1. orthorhombic WRu3 in Pmmn, orthorhombic: HSE06 hybrid DFT calculated energy gap 0.00 eV